Simulation summary

## α-cristobalite SiO₂(101) surface with 4.9 single silanol groups per nm², surface O atom (bonded to Si, and to Ge of the adsorbate; 0.4 Å below the adsorbate-free surface's top heavy atom) beside the adsorbed product of the step Ge-O-H* + HfCl4 → Ge-O-HfCl3* + HCl (earlier: GeCl4 binds at O-H and loses Cl as HCl, then H2O replaces the grafted group's Cl with OH, releasing HCl (three times)), adsorbed at a surface density of 0.61 × 10¹⁴ per cm²
PBEsol ΔSCF on r²SCAN+rVV10 geometries results
remark: its lab check passed, but had no case like this; the product may have lower forms
BE(O 1s) relative to E_vac of the surface prior to adsorption (single-line experimental calibration): 537.59 eV
O 1s BE shift from the substrate signal: -0.35 eV

## a-HfO₂ functionalized with OH at 6.7 groups/nm², O atom (bonded to H and C; donating an H bond to O) of intact adsorbed acetic acid, adsorbed at a surface density of 0.84 × 10¹⁴ per cm²
HSE06 ΔSCF on r²SCAN+rVV10 geometries results
remark: its lab check passed, but had no case like this; one small patch, and a learned potential made the glass
BE(O 1s) relative to E_vac of the surface prior to adsorption (single-line experimental calibration): 538.27 eV
O 1s BE shift from the substrate signal: 3.92 eV

## a-Al₂O₃ functionalized with OH at 7.2 groups/nm², surface O atom (bonded to 2 H and Al; donating an H bond to Br; 0.1 Å below the adsorbate-free surface's top heavy atom) beside reacted HBr (split into Br (with no bond to the surface) and H (on O)), adsorbed at a surface density of 0.90 × 10¹⁴ per cm²
HSE06 ΔSCF on r²SCAN+rVV10 geometries results
remark: its lab check passed, but had no case like this; one small patch, and a learned potential made the glass; the surface is metastable, as it has a lower form; other products may be lower
BE(O 1s) relative to E_vac of the surface prior to adsorption (single-line experimental calibration): 539.44 eV
O 1s BE shift from the substrate signal: 3.45 eV